First-principles data

| formula | case | method | remark | result |
|---|---|---|---|---|
| bare GaAs(110) | Si atom (bonded to H and 3 N) of intact adsorbed SiH(NMe2)3, coverage 0.74 per nm² | HSE06 ΔSCF on r²SCAN+rVV10 geometries | not checked against measurements | ΔE_B(Si 2p3/2) vs. gas-phase SiH(NMe2)3 Si bonded to H and 3 N 0.57 eV |
| clean m-HfO2(001) | Si atom (bonded to N and 3 C; Si-N 1.75 Å, Si-C 1.86 to 1.88 Å) of intact adsorbed SiMe3(NHSiMe3), adsorbed at a surface density of 0.95 × 10¹⁴ per cm² | r²SCAN ΔSCF on r²SCAN+rVV10 geometries | not checked against measurements; the surface is metastable, as it has a lower form; at best metastable, as a reacted form is lower; a bond of the surface opens | Si 2p3/2 XPS binding-energy shift relative to Si bonded to N and 3 C in SiMe3(NHSiMe3) vapour -0.07 eV; initial-state part of the Si 2p3/2 shift (relative to Si bonded to N and 3 C in gaseous SiMe3(NHSiMe3)) 0.85 eV; final-state (screening) part of the Si 2p3/2 shift (relative to Si bonded to N and 3 C in gaseous SiMe3(NHSiMe3)) -0.92 eV |
| Ru(0001), with a full layer of H in fcc hollows | Si atom (in a molecule with no bond to the surface; bonded to 2 N and 2 C) of intact adsorbed SiMe2(NMe2)2, coverage 0.99 per nm² | PBEsol ΔSCF on r²SCAN+rVV10 geometries | not checked against measurements; at best metastable, as a reacted form is lower; the hole is probably overscreened in this small cell | core-level Si 2p3/2 binding-energy shift (relative to Si bonded to 2 N and 2 C in gaseous SiMe2(NMe2)2, after adding the adsorbate-free surface's work function) -0.22 eV |
| clean Si(100)-p(2×2) with buckled dimers | Si atom (in Cl3Si; bonded to 3 Cl, and to Si of the surface) of the adsorbed product of the step SiCl3* → SiCl2* + Cl* (earlier: Si2Cl6 dissociates at its bond to SiCl3; SiCl3 = trichlorosilyl), adsorbed at a surface density of 0.85 × 10¹⁴ per cm² | HSE06 ΔSCF on r²SCAN+rVV10 geometries | not checked against measurements; the product may have lower forms | Si 2p3/2 CLS vs. the Si site with 3 Cl and one Si as bonded neighbors in gas-phase Si2Cl6 -1.86 eV |